First-principles data

crystal & symmetry & theory & remark & direct-transition absorption onset at α = 1 × 10⁴ cm⁻¹ [eV] & computed absorption threshold measured from the band-gap energy [eV] & direct-transition absorption onset at α = 10 × 10⁴ cm⁻¹ [eV] & α$_{dir}$(589 nm) [per μm] & η$_{max}$ of an ideal 0.5 μm thick solar cell (direct transitions only) [%] \\
\hline
MnAg$_2$Cs$_2$Cl$_6$ & C2/m & r2SCAN+U+rVV10 shifted to the HSE06 gap & - & 4.01 & 0.45 & 4.48 & 0.00 & 0.1 \\
CsY5S8 & C2/m & r2SCAN+rVV10 shifted to the HSE06 gap & - & 3.36 & 0.26 & 3.86 & 0.00 & 1.6 \\
AlScSr$_2$S$_5$ & Cmc2$_1$ & r2SCAN shifted to the HSE06 gap & - & 3.50 & 0.53 & 4.12 & 0.00 & 1.4 \\
Rb2Pb(SeO4)2 & R-3m & r2SCAN shifted to the HSE06 gap & - & 5.68 & 0.41 & 5.83 & 0.00 & 0.0 \\
MoK$_2$OCl$_5$ & I4mm & r2SCAN+U+rVV10 shifted to the HSE06 gap & - & 3.08 & 0.08 & 3.39 & 0.00 & 3.6 \\
Gd$_2$Ge$_2$O$_7$ & P$\bar{1}$ & r2SCAN shifted to the HSE06 gap & - & 5.61 & 0.33 & 6.28 & 0.00 & 0.0 \\
BaGdCuO$_5$B & P4bm & r2SCAN shifted to the HSE06 gap & - & 3.74 & 0.84 & 3.74 & 0.00 & 0.3 \\
NaCa2AtO6 & P21/c & r2SCAN shifted to the HSE06 gap & - & 3.52 & 0.39 & 3.72 & 0.00 & 1.3 \\
CsMn2PuBr8 & R-3 & r2SCAN+U+rVV10 shifted to the HSE06 gap & - & 3.88 & 0.75 & 5.57 & 0.00 & 0.3 \\
PbAsO$_2$Cl & P2$_1$2$_1$2$_1$ & r2SCAN shifted to the HSE06 gap & - & 4.58 & 0.11 & 4.79 & 0.00 & 0.0 \\
Sr$_3$Li$_4$Ge$_2$N$_6$ & C2/m & r2SCAN shifted to the HSE06 gap & - & 3.63 & 0.23 & 4.23 & 0.00 & 0.7 \\
VPbRbO$_4$ & P2$_1$/m & r2SCAN shifted to the HSE06 gap & - & 4.90 & 0.10 & 4.97 & 0.00 & 0.0 \\
Sr2Ta2O7 & Cmcm & r2SCAN shifted to the HSE06 gap & - & 5.15 & 0.68 & 5.50 & 0.00 & 0.0 \\
C2H5KN3O4PS & P-1 & r2SCAN+rVV10 shifted to the HSE06 gap & - & 5.63 & 0.47 & 6.39 & 0.00 & 0.0 \\
CoPO4 & C2221 & r2SCAN+U shifted to the HSE06 gap & - & 2.98 & 0.01 & 3.08 & 0.00 & 4.9 \\
AgP$_2$F$_{12}$ & P$\bar{1}$ & r2SCAN+rVV10 shifted to the HSE06 gap & - & 3.03 & 0.11 & 3.68 & 0.00 & 1.9 \\
TlLi$_2$SbCl$_6$ & R$\bar{3}$ & r2SCAN+rVV10 shifted to the HSE06 gap & - & 3.61 & 0.07 & 3.94 & 0.00 & 0.8 \\
MgZnMnSiO6 & Cmce & r2SCAN+U shifted to the HSE06 gap & - & 3.22 & 0.09 & 4.13 & 0.00 & 2.3 \\
Cs$_2$B$_{12}$Br$_{12}$ & R$\bar{3}$ & r2SCAN+rVV10 shifted to the HSE06 gap & - & 4.43 & 0.55 & 6.36 & 0.00 & 0.0 \\
BiCaRbCl$_6$ & P$\bar{3}$1c & r2SCAN+rVV10 shifted to the HSE06 gap & - & 5.33 & 0.08 & 5.33 & 0.00 & 0.0 \\
CrAgF$_4$ & Pmna & r2SCAN+U shifted to the HSE06 gap & - & 4.67 & 0.27 & 5.19 & 0.00 & 0.0 \\
C10H8N2O4Zn & P-1 & r2SCAN+rVV10 shifted to the HSE06 gap & - & 3.87 & 0.00 & 4.05 & 0.00 & 0.1 \\
MgCaLiSiN$_3$ & C2/m & r2SCAN shifted to the HSE06 gap & - & 4.63 & 0.44 & 5.25 & 0.00 & 0.0 \\
C$_{16}$H$_{14}$CaN$_2$O$_4$ & C2/c & r2SCAN+rVV10 shifted to the HSE06 gap & - & 3.62 & 0.00 & 3.65 & 0.00 & 0.8 \\
Bi4O3(BO3)2 & P21/c & r2SCAN shifted to the HSE06 gap + SOC & - & 3.73 & 0.18 & 4.04 & 0.00 & 0.6 \\
ZnTmCsS$_3$ & Cmcm & r2SCAN+rVV10 shifted to the HSE06 gap & 4f levels left out & 3.78 & 0.11 & 4.49 & 0.00 & 0.3 \\
TlICl2 & P63/mmc & r2SCAN+rVV10 shifted to the HSE06 gap & - & 3.37 & 0.38 & 3.62 & 0.00 & 1.8 \\
Mg$_3$Ca$_4$H$_{14}$ & P$\bar{6}$2m & r2SCAN shifted to the HSE06 gap & - & 4.47 & 0.26 & 4.76 & 0.00 & 0.0 \\
SrBi4Ti4O15 & Cmc21 & r2SCAN shifted to the HSE06 gap + SOC & - & 4.15 & 0.24 & 4.41 & 0.00 & 0.0 \\
Rb$_2$Sb$_2$OF$_{10}$ & P2$_1$/c & r2SCAN shifted to the HSE06 gap & - & 6.59 & 0.31 & 7.40 & 0.00 & 0.0 \\
C16H28CoN10O10 & P-1 & r2SCAN+rVV10 shifted to the HSE06 gap & - & 6.24 & 1.52 & 7.65 & 0.00 & 0.0 \\
WZnO$_4$ & C2/c & r2SCAN+rVV10 shifted to the HSE06 gap & - & 5.01 & 0.30 & 5.14 & 0.00 & 0.0 \\